DFT results

| formula | space group | theory | computed E_g [eV] |
|---|---|---|---|
| Cr2Ti2CN3 | No. 35 | SCAN+rVV10 | 0.00 |